MgAc2ZrO6 (R-3) | r2SCAN | average volume per atom 13.8 Å³ per atom
PbSnO2 (Pmma) | r2SCAN+rVV10 | E_form -1.37 eV per atom
LaRhIn4 (Pmma) | r2SCAN | ρ_calc 8.26 g/cc | signed distance to the hull of all other phases (positive above) 28 meV/atom | cohesion energy 3.76 eV per atom | N(EF) 0.30 per eV per atom
Li8Bi2PdO10 (C2/m) | r2SCAN | E_form -1.65 eV per atom
Na2AgF4 (P21/c) | r2SCAN | average volume per atom 13.4 Å³ per atom
Mo5Se6Cl6 (P31m) | r2SCAN+rVV10 | maximum local moment m_max 1.83 μB | saturation magnetic polarisation Js 0.00 T | min(E_non-FM) − EFM -298 meV per magnetic atom
Ca3Mn2Si3O12 (I41/a) | r2SCAN+U | calculated electronic band gap 1.42 eV
LaCu3Mn4O11 (Cm) | r2SCAN | average volume per atom 10.4 Å³ per atom
LuAg2 (I4/mmm) | r2SCAN | E_form -0.31 eV per atom
Rb2PdH4 (P42/mnm) | r2SCAN | calculated electronic band gap 3.31 eV
Li5Ta3S10 (Cm), no spin | r2SCAN | average volume per atom 18.7 Å³ per atom
RbOH·H2O (Cmc21) | r2SCAN+D3 | total magnetic moment per atom 0.00 Bohr magnetons per atom
Li8Fe3N6 (P-4m2) | r2SCAN | E_form -0.41 eV per atom
KAuH2 (I4/mcm) | an optimally tuned hybrid (PBE-based, with a spin-orbit correction) | calculated lowest direct band gap minus fundamental band gap from the optimally tuned hybrid 1.54 eV
NaMn4O8 (I4/m) | r2SCAN | calculated electronic band gap 0.00 eV
ClOF (Cc) | HSE06 | calculated minimum direct energy gap 3.37 eV